DFT results

- amorphous In-Ga-Zn-O (In:Ga:Zn = 1:4:1), O atom (bonded to 2 Ga and 1 Zn; 3.02 Å from the defect) at an O vacancy holding one H (charge +1; as H on metal; the missing O was bonded to 1 In and 2 Ga; nearest metals Ga at 2.1 Å, In at 2.5 Å, Ga at 2.6 Å, Ga at 3.2 Å and Ga at 3.4 Å): HSE06 on r²SCAN geometries (remark: such values missed their lab check; a learned potential made the glass) ¹⁷O quadrupolar coupling constant C_Q 4.84 MHz
- amorphous In-Ga-Zn oxide (In:Ga:Zn = 3:2:1), O atom (bonded to 1 In and 2 Ga; 2.73 Å from the defect) at an O vacancy (charge +2; the missing O was bonded to 2 In, 1 Ga and 1 Zn; nearest metals In at 2.5 Å, Zn at 2.5 Å, In at 2.6 Å, Ga at 3.1 Å and Ga at 3.1 Å): r2SCAN (remark: such values missed their lab check; a learned potential made the glass) ¹⁷O quadrupolar coupling constant C_Q 4.16 MHz, EFG tensor asymmetry 0.62
- amorphous In-Zn oxide (In:Zn = 1:3), O atom (bonded to 1 In and 3 Zn at 1.90 to 2.17 Å), defect-free, quenched sample 5: r²SCAN with semicore states (remark: such values missed their lab check; a learned potential made the glass) ¹⁷O quadrupolar coupling constant C_Q 1.05 MHz
- In-Ga-O in the amorphous phase (In:Ga at. ratio 1:1), O atom (bonded to 2 In and 1 Ga; 2.91 Å from the defect) at interstitial H (charge +1; as a hydroxyl; nearest metals In at 2.6 Å, In at 2.6 Å, In at 3.0 Å, In at 3.4 Å and In at 3.4 Å): r2SCAN (remark: such values missed their lab check; a learned potential made the glass) ¹⁷O quadrupolar coupling constant C_Q 4.24 MHz, EFG tensor asymmetry 0.44
- In-Ga-O in the amorphous phase (In:Ga at. ratio 2:1), O atom (bonded to 3 In and 1 Ga; to 2 In and 1 Ga without the defect; 2.91 Å from the defect) at an O vacancy holding one H (charge +1; as H on metal; the missing O was bonded to 1 In and 2 Ga; nearest metals In at 1.6 Å, Ga at 1.9 Å, Ga at 3.2 Å, In at 3.2 Å and Ga at 3.3 Å): r2SCAN (remark: such values missed their lab check; a learned potential made the glass; includes a lasting rearrangement of the glass) ¹⁷O quadrupolar coupling constant C_Q 2.26 MHz, EFG tensor asymmetry 0.84
- amorphous In-Ga-Zn-O (In:Ga:Zn = 1:1:2), O atom (bonded to 2 Ga and 1 Zn; 3.16 Å from the defect) at an O vacancy with one H 3.7 Å away (charge -1; as H on metal; the missing O was bonded to 2 Ga and 1 Zn; the metals nearest to the vacant site are Zn at 1.4 Å, In at 1.9 Å, Zn at 2.3 Å, Ga at 3.0 Å and Zn at 3.3 Å): r2SCAN (remark: such values missed their lab check; a learned potential made the glass; metals trap two of the electrons, and in HSE06 such forms are almost never as stable as charge +1) ¹⁷O quadrupolar coupling constant C_Q 5.33 MHz, EFG tensor asymmetry 0.43
- Ga-Zn-O in the amorphous phase (Ga:Zn at. ratio 1:5), O atom (bonded to 1 Ga and 3 Zn at 1.85 to 2.04 Å), undefected host, quenched structure no. 5: r²SCAN with semicore states (remark: such values missed their lab check; a learned potential made the glass) ¹⁷O quadrupolar coupling constant C_Q -2.38 MHz
- Ga-Zn-O in the amorphous phase (Ga:Zn at. ratio 2:1), O atom (bonded to 2 Ga and 1 Zn; 3.19 Å from the defect) at an O vacancy (charge +2; the missing O was bonded to 2 Ga and 1 Zn; nearest metals Ga at 1.9 Å, Ga at 2.0 Å, Zn at 2.0 Å, Zn at 3.2 Å and Ga at 3.3 Å): r2SCAN (remark: such values missed their lab check; a learned potential made the glass; includes a lasting rearrangement of the glass) ¹⁷O quadrupolar coupling constant C_Q 4.94 MHz, EFG tensor asymmetry 0.14
- amorphous In-Ga-Zn-O (In:Ga:Zn = 2:3:1), O atom (bonded to 2 In and 1 Ga; 2.93 Å from the defect) at an O vacancy (charge +2; the missing O was bonded to 1 In and 2 Ga; nearest metals Ga at 1.9 Å, Ga at 2.3 Å, In at 2.5 Å, In at 3.0 Å and Ga at 3.2 Å): HSE06 on r²SCAN geometries (remark: such values missed their lab check; a learned potential made the glass) ¹⁷O quadrupolar coupling constant C_Q 6.33 MHz
- amorphous In-Ga-Zn oxide (In:Ga:Zn = 1:1:4), O atom (bonded to 1 In, 1 Ga and 1 Zn; 3.64 Å from the defect) at interstitial H (charge +1; as a hydroxyl; nearest metals Zn at 2.4 Å, In at 2.5 Å, Zn at 2.5 Å, In at 2.6 Å and Zn at 2.7 Å): r2SCAN (remark: such values missed their lab check; a learned potential made the glass; includes a lasting rearrangement of the glass) ¹⁷O quadrupolar coupling constant C_Q 2.46 MHz, EFG tensor asymmetry 0.06
- In-Zn-O in the amorphous phase (In:Zn at. ratio 1:2), O atom (bonded to 2 In and 2 Zn; 3.84 Å from the defect) at interstitial H (charge -1; as a hydroxyl; nearest metals Zn at 2.3 Å, Zn at 2.4 Å, In at 2.8 Å, Zn at 3.0 Å and In at 3.0 Å): r2SCAN (remark: such values missed their lab check; a learned potential made the glass; it may ionize in a larger cell; metals trap two of the electrons, and in HSE06 such forms are almost never as stable as charge +1; the sign means little, as η is near 1) ¹⁷O quadrupolar coupling constant C_Q 2.11 MHz, EFG tensor asymmetry 0.94
- amorphous In-Ga-Zn oxide (In:Ga:Zn = 1:3:6), O atom (bonded to 1 Ga and 3 Zn; 3.16 Å from the defect) at interstitial H (charge -1; as a hydroxyl; nearest metals Zn at 2.2 Å, Zn at 2.4 Å, Ga at 2.4 Å, Zn at 2.7 Å and Zn at 2.8 Å): LAK on r²SCAN geometries (remark: such values missed their lab check; a learned potential made the glass; metals trap two of the electrons, and in HSE06 such forms are almost never as stable as charge +1; includes a lasting rearrangement of the glass) ¹⁷O quadrupolar coupling constant C_Q 3.10 MHz